First-principles data

r2SCAN+rVV10 predicts that K4H3(BH4) (R3m) has a formation energy of -0.36 eV per atom.